Computed values

According to DFT (PBEsol), cubic FMg6NSiSn (F-43m) (-2.4% uniaxial strain along [111]) has a theoretical energy gap of 0.00 eV. At the DFT-LDA level, C7H5As (Pc) (remark: doubtful: it includes the strain energy of another functional's geometry) shows a ΔH_f of 0.34 eV/atom. At the rVV10 level, HfNbSe2Te2 (Cm) shows a volume per atom of 26.9 Å³/atom. According to DFT-LDA, rhombohedral Co3CuMoTa (R3m) (remark: doubtful: it includes the strain energy of another functional's geometry) has a ΔH_f of 0.02 eV/atom. According to DFT-LDA, monoclinic ordered LiGaS1.5Te0.5 (C2) has a volume per atom of 21.3 Å³/atom. According to B1WC, tetragonal ordered Zn0.5Cd0.5CsF3 (P4/mmm) (at 3 GPa) has a theoretical smallest direct gap of 6.186 eV. At the MACE-MPA-0 (machine-learned potential) level, rhombohedral GeMgO6Sc2 (R3) shows a bulk modulus K of 154 GPa. At the HSE06 hybrid DFT level, tetragonal GaIn2N3 (P-4m2) shows a volume per atom of 14.0 Å³/atom. According to r2SCAN meta-GGA, monoclinic Br2I4In2Zr (C2/m) has a conduction-band effective mass of 1.17 m0. At the DFT (PBEsol) level, tetragonal O6SnSr2Ti (P4/mmm) shows a theoretical smallest direct gap of 2.320 eV. According to LAK, CdTa2Mo (P4/mmm) has a volume per atom of 18.9 Å³/atom. At the PET-OMAD-S (machine-learned potential) level, In3Lu4Ga (P4/mmm) shows a ΔH_f of -0.54 eV/atom. At the PET-OMat-S (machine-learned potential) level, orthorhombic B6V5 (Cmmm) shows a ΔH_f of -0.82 eV/atom. At the DFT (PBEsol) level, TaNbN (Cm) shows a ΔH_f of -1.09 eV/atom. At the evGW@r2SCAN level, Ba2Mg3Sb2O2 (I4/mmm) shows a theoretical smallest direct gap of 2.073 eV. According to HSE06 hybrid DFT, tetragonal BrNiO3Sr2 (P4/nmm) has an electronic density of states near the Fermi level (within about 0.4 eV) of 0.133 states/eV per atom, a spin polarization near the Fermi level of 73.30 % and a largest single-site spin moment (m_max) of 1.063 Bohr magnetons.